Q: What does PBE give for MoSi2-type FeAl2 in I4/mmm, No. 139?
A: The magnetic moment per atom is 0.00 μB/atom.

Q: What does r2SCAN give for Be7BP3 in I2_13, No. 199?
A: The magnetic moment per atom is 0.00 μB/atom.

Task: estimate the r²SCAN+rVV10 result for Li2PtAu in Fm-3m, No. 225.
Answer: magnetic moment per atom 0.00 μB/atom

Q: What does rev-vdW-DF2 give for ThSe3 in P2_1/m, No. 11?
A: The magnetic moment per atom is 0.00 μB/atom.

Q: What does PBE give for HfIr3 in Pm-3m?
A: The magnetic moment per atom is 0.00 μB/atom.

Task: estimate the r²SCANh result for chalcopyrite NaPN2 in I-42d, No. 122.
Answer: magnetic moment per atom 0.00 μB/atom

Task: estimate the HSE06 result for Ra2NbMoO6 in Fm-3m, No. 225.
Answer: magnetic moment per atom 0.00 μB/atom

Q: What does r2SCAN give for monoclinic FeNbO4 in P2/c, No. 13?
A: The magnetic moment per atom is 0.00 μB/atom.